When the aqueous cleavage of the Ge-F bond of [GeF4-F]⁻ by OH⁻ (3 further explicit waters, etchant at 1 mol/L, associative path) is calculated with r²SCAN-D4/SMD//B3LYP-D4 (remark: this method missed its lab check; continuum solvation is poor at so high a charge), the Gibbs energy of activation at 25 °C taken as the largest increase from the reactants or any preceding minimum is 58.8 kJ mol⁻¹ and the log10 of the pseudo-first-order Eyring rate constant per bond in s⁻¹ at 25 °C and 1 mol/L etchant is 2.5.
When nitrogen substituting for oxygen in amorphous InGaZnO$_{4}$ with a low density of 5.53 g/cm³ (O site with d(O–Ga) = 1.85 Å and d(O–Zn) = 1.87, 1.97 Å in the defect-free cell) is calculated with r²SCAN (remark: a learned potential made the glass; not checked against measurements, and a related check on crystals missed; a single hole may be bound too weakly; one site in one model; in a larger cell the conduction band may take its electrons), the (0/−1) acceptor level below the conduction band is -0.33 eV and the (0/−1) acceptor level above the valence band is 1.83 eV.
We ran r²SCAN-D4//ωB97X-D3(BJ) on the gas-phase dissociative ionization e⁻ + In(SiMe3)Cl2 → InCl2⁺ + SiMe3 + 2 e⁻ (remark: not checked against measurements) and found that its thermochemical threshold at 0 K is 10.88 eV.
We ran harmonic transition-state theory on RPBE//rev-vdW-DF2 on the surface reaction SiCl$_{2}$I* → SiCl$_{2}$* + I* on the Si-terminated IrSi(011) surface (axes b < a < c) and found that its decadic logarithm of the forward rate coefficient in s⁻¹ at 200 °C is 10.9, its decadic logarithm of the forward rate coefficient in s⁻¹ at 300 °C is 11.2, its decadic logarithm of the forward rate coefficient in s⁻¹ at 400 °C is 11.4 and its log10 of the reverse reaction rate per site in s⁻¹ at unit coverages and 300 °C is 4.6.
When CF3COOH adsorbed on amorphous Si3N4 with 4.3 NH2 and 4.3 NH per nm² (coverage 0.86 per nm², intact) is calculated with RPBE-D3//r²SCAN+rVV10 (remark: not checked against measurements; one small patch, and a learned potential made the glass; the surface is metastable, as it has a lower form; at best metastable, as a reacted form is lower in r2SCAN+rVV10), the adsorption energy, negative when adsorption is favourable is -0.93 eV.
When $\mathrm{Sn_{Al}}$ in wurtzite AlN (space group P6$_{3}$mc, #186) (spin magnetic moments of 0 and 1 μB in charge states +1 and 0, respectively) is calculated with DD-r²SCAN (remark: one charge is never the lowest (negative U)), the (+1/0) donor level above the valence band is 5.24 eV and the (+1/0) donor level below the conduction band is 1.41 eV.
When tetragonal (P42/nmc) Hf0.5Zr0.5O2 with Sr on 3.12% of the cation sites and compensating vacancies on 1.56% of the O sites (clamped to the polar phase's (001) plane at 0% biaxial strain, in its own lowest orientation, one quasi-random Zr16Hf15SrO63 cell) is calculated with HSE06 on r²SCAN+rVV10 geometries (remark: not checked against measurements; the tetragonal cell is distorted, and is tetragonal only on average), the calculated electronic band gap (counting any defect levels) is 5.6 eV.
We ran r²SCAN-D4//ωB97X-D3(BJ) on the gas-phase dissociative electron attachment e⁻ + GeMe(OH)3 → Ge(OH)3⁻ + CH3 (remark: not checked against measurements) and found that its thermochemical threshold at 0 K is 0.82 eV.
When a Cl atom (bonded to Mo) of intact adsorbed MoCl5 on clean Cu(111) surface (surface coverage 1.14 nm⁻²) is calculated with r²SCAN on r²SCAN+rVV10 geometries, the ground-state Bader charge of Cl is -0.50 e.
We ran optB88-vdW//rev-vdW-DF2 on SiH$_{3}$OC(CF$_{3}$)(CHC(CF$_{3}$)(O))* → hfac* + SiH$_{3}$* on Rh(211) (hfac: hexafluoroacetylacetonate) (remark: not checked against measurements; a bond is so stretched that an adsorbate may be little more than its pieces) and found that its ΔE of reaction with adsorbates at infinite separation is -1.31 eV.
When the reaction O-H* + MoO2Cl2 → O-MoO2Cl* + HCl at a full inhibitor layer of ethanol (bound by EtOH + OH* → C2H5O* + H2O; 3.4 per nm²) on amorphous SiO$_{2}$ surface with an OH density of 4.1 nm⁻² (1.45 nm² slab cell, gas phase at 10 Pa) is calculated with transition-state theory on r²SCAN+rVV10 (remark: not checked against measurements; one patch of a glass that a learned potential made; the slab has a lower form; with estimated vibrations), the log10 of the site-normalized net reaction rate in s⁻¹ at 250 °C, with competing channels neglected is -6.6, the log10 of the site-normalized net reaction rate in s⁻¹ at 400 °C, with competing channels neglected is -5.4 and the log10 of the site-normalized net reaction rate in s⁻¹ at 550 °C, with competing channels neglected is -4.6.
When B2 ScAl is calculated with GGA-PBEsol (remark: not checked against measurements), the ρ₀λ product (constant mean free path approximation) is 19.9 ×10⁻¹⁶ Ω m².
We ran HSE on tetragonal (P42/nmc) HfO2 with Al on 12.5% of the cation sites and compensating vacancies on 3.12% of the O sites, with the dopants clustered on neighbouring sites (stress-free, Hf28Al4O62 cell) (remark: not checked against measurements; the tetragonal cell is distorted, and is tetragonal only on average) and found that its orientationally averaged ε$_{∞}$ is 4.18.
We ran r²SCAN+rVV10 on an m-Hf$_{0.5}$Zr$_{0.5}$O$_{2}$ (011) slab in vacuum (P21/c, 8 cation layers) (interleaved Hf and Zr planes, top and bottom surfaces each with 4 H$_{2}$O adsorbed per 38 Å² cell) (remark: not checked against measurements; some molecules are loosely bound and turn easily; sensitive to the arrangement of H) and found that its interlayer relaxation between cation layers 1 and 2 relative to the bulk (numbered from the surface with the higher vacuum level) is 2.9 %, its interlayer relaxation between cation layers 2 and 3 relative to the bulk (numbered from the surface with the higher vacuum level) is -0.8 %, its interlayer relaxation between cation layers 3 and 4 relative to the bulk (numbered from the surface with the higher vacuum level) is 1.7 %, its interlayer relaxation between cation layers 4 and 5 relative to the bulk (numbered from the surface with the higher vacuum level) is -0.4 %, its interlayer relaxation between cation layers 5 and 6 relative to the bulk (numbered from the surface with the higher vacuum level) is 1.8 % and its interlayer relaxation between cation layers 6 and 7 relative to the bulk (numbered from the surface with the higher vacuum level) is -0.9 %.
We ran RPBE on rescaled r²SCAN geometries on a free-standing 0.65 nm diameter [2-1-10] nanowire of VSi$_{2}$ (space group P6$_{2}$22, #180) (modeled as a periodic V$_{4}$Si$_{8}$ cell of 12 atoms) (remark: partly reconstructed from the ideal cut; functionals differ widely on its moments) and found that its largest local magnetic moment on any atom is 0.97 Bohr magnetons, its lowest site magnetic moment (largest moment taken as positive) is -0.82 Bohr magnetons and its signed sum of atomic magnetic moments in the 12-atom cell is 0.01 Bohr magnetons.
When a C atom (bonded to H and 2 N; C-N 1.34 Å) of intact adsorbed 1,2,4-triazole on (2×2)-O_hcp/Ru(0001) at θ_O = 0.25 (surface coverage 0.99 nm⁻²) is calculated with r²SCAN on r²SCAN+rVV10 geometries, the ground-state Bader charge of C is 1.06 e, the Bader atomic charge q(C) in the core-hole final state, hole charge counted is -0.23 e and the increase in the adsorbate's Bader electron population with the core hole (an overestimate of the charge transfer) is 0.64.
When the reaction Ti(N(CH3)2)2Cl2(g) + 6 SiH3Cl(g) → TiSi2(s) + 2 CH3NCH2(g) + 4 SiCl2(g) + 10 H2(g) is calculated with ωB97M(2) with measured sublimation enthalpies and rev-vdW-DF2's formation energy of the solid (remark: the same calculation in ωB97M-V missed its lab check), the ΔH(298 K) of reaction is 7.76 eV.
When a shorted capacitor of polar (Pca21) Hf0.5Zr0.5O2 (001) between W-ended WN(0001) electrodes (8 cation planes thick, ordered alloy, NiAs-type WN strained to fit the film, abrupt single-domain model, polarization counted from cubic fluorite) is calculated with PBEsol with a finer k-mesh on r²SCAN+rVV10 geometries (remark: the same calculation in r2SCAN+rVV10 missed its lab check; the electrode is strained by up to 7.2%; includes any change in the interface's bonding), the change in the interfacial barrier E$_{C}$ − E$_{F}$ on ferroelectric switching (P away from minus toward the electrode) is 0.06 eV.
When $\mathrm{Au_{Zr}}$ in monoclinic ZrO$_{2}$ (ground-state structure at each charge state q) is calculated with HSE (remark: not checked against measurements), the relaxation volume for q = +1, E$_{F}$ at the VBM is 0.2 Å^3, the V$_{rel}$ (q = +1, E$_{F}$ = CBM) is -0.4 Å^3, the dΔE_f/dε for (001) in-plane biaxial strain (positive in tension), q = +1, ε$_{F}$ = 0 at the VBM is 118 meV/% and the strain sensitivity of the charged-state formation energy at the VBM, q = +1, uniaxial tensile stress along [100], signed per unit tensile strain is 24 meV/%.
When HN(CH3)2 adsorbed on Ir(111) is calculated with rev-vdW-DF2 (remark: this method missed its lab check on binding energies), the Gibbs adsorption energy within the harmonic approximation at 200 °C and 10 Pa is -0.21 eV, the Gibbs adsorption energy within the harmonic approximation at 300 °C and 10 Pa is 0.05 eV and the Gibbs adsorption energy within the harmonic approximation at 400 °C and 10 Pa is 0.31 eV.
When a bilayer of H-MoSTe (Te-Mo-S from the bottom) on WSe2 in AbA AbA stacking (stacking order: bottom → top, anions: uppercase, in-plane lattices: strained to match) is calculated with HSE06-D3(BJ) on r²SCAN+rVV10 geometries (remark: not checked against measurements; sensitive to the layer spacing, which this method didn't relax), the total energy minus that of the AbA BcB stacking sequence is 130.34 meV per unit cell.
We ran r²SCAN + T-matrix and Boltzmann transport on $\mathrm{Gd_{Al}}$ in sapphire (Al$_{2}$O$_{3}$) (neutral defects, 1 × 10²⁰ cm⁻³, directionally averaged) (remark: this method missed its lab check; may not be converged in the phonon mesh) and found that its lattice contribution to the thermal conductivity at 200 K is 37.5 W/m-K, its lattice contribution to the thermal conductivity at 400 K is 19.5 W/m-K and its lattice contribution to the thermal conductivity at 600 K is 13.8 W/m-K.
When a Ga atom (with a share of the trapped electrons; neighbours O at 1.91, 1.91 and 1.92 Å; nearest metal Zn at 2.44 Å; 2.84 Å from the defect) at interstitial H (charge -1; as a hydroxyl; nearest metals Zn at 2.3 Å, Ga at 2.5 Å, In at 2.5 Å, Zn at 2.7 Å and Ga at 2.8 Å) in amorphous mixed oxide of indium, gallium and zinc in the atomic proportions 4:1:1 is calculated with LAK ΔSCF on r²SCAN geometries (remark: not checked against measurements; a learned potential made the glass; it may ionize in a larger cell; metals trap two of the electrons, and in HSE06 such forms are almost never as stable as charge +1; without the cell's charged background, about 0.2 eV higher per unit of positive charge), the Ga 2p chemical shift in binding energy, referenced to the average of all Ga sites in the defect-free film is -0.83 eV.
When a Ga atom (neighbours O at 1.85, 1.86 and 1.88 Å; H at 1.59 Å; nearest metal Ga at 3.03 Å; 1.59 Å from the defect) at an O vacancy holding one H (charge -1; as H on metal; the missing O was bonded to 3 Ga; nearest metals Ga at 1.3 Å, Ga at 1.8 Å, Ga at 2.5 Å, Ga at 3.0 Å and Ga at 3.1 Å) in Ga$_{2}$O$_{3}$ in the amorphous state is calculated with HSE06 on r²SCAN geometries (remark: such values missed their lab check; a learned potential made the glass; metals trap two of the electrons, and in HSE06 such forms are almost never as stable as charge +1), the ⁷¹Ga quadrupole coupling C_Q (eQV_zz/h) is 22.6 MHz and the electric field gradient asymmetry parameter is 0.36.
When H loss from adsorbed Mo(NH)Cl$_{3}$ to give MoNCl$_{3}$* and H* on β-Mo$_{2}$N(001) with Mo/N termination is calculated with harmonic transition-state theory on r²SCAN+rVV10//rev-vdW-DF2 (remark: the same calculation in rev-vdW-DF2 missed its lab check on barriers), the log10 of the reverse reaction rate per site in s⁻¹ at unit coverages and 300 °C is 2.5.
We ran r²SCAN-D4//ωB97X-D3(BJ) on gaseous TiCp2Cl⁻ (triplet, anion of: chlorobis(cyclopentadienyl)titanium) (remark: the singlet is spin-contaminated, so the true gap may differ much) and found that its S–T gap E$_{singlet}$ − E$_{triplet}$ (without ZPVE) is 0.16 eV.
We ran CCSD(T)//ωB97X-D3(BJ) on H atom loss from gaseous AlHBr to form AlBr (remark: not checked against measurements) and found that its bond dissociation energy at 0 K is 1.50 eV.
When the aqueous Ge(SiH$_{3}$)(OH)$_{2}$-SiH$_{3}$ + NH$_{3}$ reaction (Ge–Si cleavage, SiGe cluster model) (3 extra explicit H2O, [etchant] = 1 M, direct route, no adduct) is calculated with r²SCAN-D4/SMD//B3LYP-D4 (remark: this method missed its lab check), the Gibbs free energy of association of the separated reactants into the reactant complex at 25 °C is 13.8 kJ mol⁻¹, the Gibbs energy with respect to the infinitely separated reactants of the intermediate with the bond cleaved and a new group attached to the centre at 25 °C is 132.3 kJ mol⁻¹, the Gibbs free energy of the second transition state (H transfer) relative to the separated reactants at 25 °C is 124.7 kJ mol⁻¹ and the free energy of the product complex with respect to the isolated reactants at 25 °C is 21.4 kJ mol⁻¹.
When an In atom (neighbours O at 2.10, 2.11, 2.12, 2.16 and 2.21 Å; nearest metal Zn at 2.92 Å; 2.45 Å from the defect) at an O vacancy (charge +1; the missing O was bonded to 1 In, 2 Ga and 1 Zn; nearest metals Ga at 1.8 Å, Zn at 2.3 Å, Ga at 2.4 Å, In at 2.5 Å and Ga at 3.6 Å) in amorphous mixed oxide of indium, gallium and zinc in the atomic proportions 1:2:1 is calculated with LAK on r²SCAN geometries (remark: a learned potential made the glass; this form is never the stable one in HSE06), the s-like net spin within the atom's PAW radius is 0.002 electrons, the p contribution to the atom's net spin in its projector augmented-wave (PAW) sphere is 0.001 electrons and the d contribution to the atomic spin moment inside the PAW sphere is 0.003 electrons.
When the NH$_{3}$* + F* → NH$_{2}$* + HF* step on the (110) surface of RhAl with mixed Al/Rh termination is calculated with harmonic transition-state theory on rev-vdW-DF2 (remark: this method missed its lab check on barriers), the log10 of the reverse reaction rate per site in s⁻¹ at unit coverages and 300 °C is 10.5.
We ran HSE on interstitial Si in ceria (CeO2) (space group Fm-3m) (with the pure elements as reservoirs) (remark: a lower state may be missing; not checked against measurements) and found that its midgap formation energy is -4.10 eV, its thermodynamically stable charge state at E$_{F}$ = E$_{VBM}$ + E$_{g}$/2 is 4 e, its charge-state +4 formation energy (E$_{F}$ at the VB maximum) is -11.35 eV and its charge-state +3 formation energy (E$_{F}$ at the VB maximum) is -8.46 eV.
When the gas-phase dissociative electron attachment e⁻ + SiH3(OtBu) → SiH2(OtBu) + H⁻ is calculated with CCSD(T)//ωB97X-D3(BJ) (remark: not checked against measurements), the thermochemical threshold at 0 K is 3.20 eV.